Calculated properties

With DFT (r2SCAN), we obtain for an O atom (neighbours Zn at 1.84 Å (which has 3 O), Ga at 1.94 Å (5 O), In at 2.19 Å (6 O); 2.63 Å from the defect) at interstitial H (charge -1; as H on metal; nearest metals Zn at 1.8 Å, In at 2.0 Å, Zn at 2.0 Å, Ga at 3.1 Å and Zn at 3.6 Å) in amorphous In-Ga-Zn-O (In:Ga:Zn = 1:3:2) (remark: not checked against measurements; a learned potential made the glass; usually not the lowest form at this charge; includes a lasting rearrangement of the glass; without the cell's charged background, about 0.2 eV higher per unit of positive charge; with the core hole its sign may differ) an O 1s XPS binding energy shift (initial-state approximation) referenced to the mean of all O sites in the defect-free film of -0.77 eV and an initial-state contribution to the O 1s binding energy shift, referenced to the same atom with no defect present of -0.53 eV.
Calculations on gaseous SnCl4 (name: tin tetrachloride) with binary-encounter-Bethe (BEB) theory on G0W0 levels//ωB97X-D3(BJ) (remark: not checked against measurements) yield a total electron impact ionisation cross-section at 200 eV of 11.9 Å², a total electron impact ionisation cross-section at 500 eV of 6.73 Å² and a total electron impact ionisation cross-section at 1000 eV of 4.02 Å².
With harmonic transition-state theory on rev-vdW-DF2, we obtain for Ru–ligand bond scission on Al/Ru-terminated RuAl(110) (Ru(cyclo[CCHCHCHCH])* → Ru* + cyclo[CCHCHCHCH]*) (remark: this method missed its lab check on barriers; no saddle, and the path may rise further) a log10 of the reverse rate coefficient in s⁻¹ per surface site at 300 °C, for unit coverages of the reacting species of 7.5.
With binary-encounter-Bethe (BEB) theory on G0W0 levels//ωB97X-D3(BJ), we obtain for gaseous SiO(OH)2 (name: dihydroxooxosilicon) (remark: not checked against measurements) a kiz (Maxwellian, Te = 2 eV) of 9.6e-17 m³/s, a kiz (Maxwellian, Te = 3 eV) of 9.9e-16 m³/s, a kiz (Maxwellian, Te = 5 eV) of 7.7e-15 m³/s and a kiz (Maxwellian, Te = 10 eV) of 4.6e-14 m³/s.
Calculations on the Zr_{Al}-Ga_{Al} complex in AlN (charge 0, spin 1/2, about Cs symmetry, nucleus: Zr with 5 N at 2.06 to 2.72 Å, part of the defect and with the most spin) with DD-PBE0 on HSE06 geometries (remark: hardly checked against measurements for such a metal; much of the isotropic part may be the PAW potential's error; the isotropic part is numerically unsure by about 3 MHz; the orbital term is left out, and may be large; the isotropic part lacks core polarization) yield a ⁹¹Zr isotropic hyperfine coupling constant of 101 MHz.
Calculations on an ordered monolayer of the phosphonic acid C12H27O3P (R-PO(OH)2 → RPO3* + H2, R = dodecyl) on pristine Rh(111) (Γ = 4.6 molecules nm⁻², 2/cell) with r2SCAN+rVV10 on rev-vdW-DF2 geometries (remark: not checked against measurements) yield a per-molecule reaction energy ΔEr (from the uncoated surface and gaseous reactant, ΔEr < 0 favorable) of -1.96 eV and a work function of the unfunctionalized surface of 5.25 eV.
Calculations on an O atom (bonded to 3 Ga at 1.87 to 1.89 Å) in amorphous Ga-Zn oxide (Ga:Zn = 1:1) (defect-free, quenched sample 6) with r2SCAN with semicore states (remark: such values missed their lab check; a learned potential made the glass) yield a nuclear quadrupole coupling constant C_Q of ¹⁷O of 5.35 MHz.
Calculations on the Vac_{Mg}-B_{Mg} complex in MgO (charge 0, spin 1/2, about Cs symmetry, nucleus: O with 6 Mg at 2.08 to 2.14 Å, 2.95 Å from the atom with the most spin, mean of 2 alike) with r2SCAN on HSE06 geometries (remark: HSE06, which gave the structure, may spread the hole too far) yield a nuclear quadrupole coupling constant of ¹⁷O of -0.84 MHz and a Voronoi spin population of the atom of 0.040 electrons.